O3-ScNaO2 was studied in HSE06 hybrid DFT, where its me* equals 1.06 m0.